Calculated properties

| crystal | space group | case | theory | remark | electron effective mass [electron masses] |
|---|---|---|---|---|---|
| WMoSe$_4$ (tungsten molybdenum selenide) | - | ultrathin sheet, uniaxially strained by +2.25% along a shortest lattice vector | revPBE | - | 0.43 |
| hexagonal ScPbPBr$_2$ | #187 | - | rVV10 | doubtful | 0.32 |
| tetragonal bismuth niobate | #115 | - | DFT (PBE) | doubtful | 0.70 |
| Y2InGaS6 | P-6m2 | - | DFT (LDA) | doubtful: the gap is so narrow that the bands may be inverted | 0.17 |
| orthorhombic Ga$_2$B$_3$P$_5$ | #44 | [001] axis strained uniaxially by -1.2% | DFT (PBEsol) | - | 0.36 |
| trigonal Ge$_5$Si$_3$ | #156 | - | DFT (PBE) | doubtful | 0.11 |
| tetragonal HfZr$_2$SnO$_8$ (hafnium zirconium tin oxide) | #115 | - | DFT (PBE) | - | 0.45 |
| KLaHfTiO6 | F-43m | - | DFT (r2SCAN) | doubtful | 0.67 |
| orthorhombic AlB$_7$P$_8$ | #25 | - | r2SCAN+D3(BJ) | - | 0.33 |
| monoclinic Ge$_2$SiN$_4$ | #11 | (001)-plane biaxial strain: -1.5% | DFT (PBE) | - | 0.34 |
| tetragonal MgSnZn$_2$O$_4$ (magnesium tin zinc oxide) | #111 | uniaxially strained by +1.6% along [001], zero transverse strain | DFT (PBEsol) | doubtful | 0.41 |
| MgCdAlGa3S8 | R3m | - | DFT (LDA) | - | 0.51 |